DFT results

| compound | space group | functional | result |
|---|---|---|---|
| Sc2HfTe4 | Cmmm | HSE06 | energy of formation -1.21 eV per atom |
| RhCuAl6 | Fm-3m | PET-OMAD-S (machine-learned potential) | energy of formation -0.26 eV per atom |
| Pt2Pd | I4/mmm | r2SCAN | resistivity times mean free path, ρλ (in the basal plane) 4.312 10⁻¹⁶ Ω m²; resistivity times mean free path, ρλ (along c) 4.380 10⁻¹⁶ Ω m² |
| ordered InP0.5As0.25Sb0.25 | P3m1 | PBEsol | elastic constant C44 20.81 GPa; Poisson's ratio (Hill average) 0.308; Vickers hardness (empirical estimate) 3.681 GPa; longitudinal speed of sound in a polycrystal 4.086 km/s; transverse speed of sound in a polycrystal 2.150 km/s; elastic Debye temperature 235.0 K |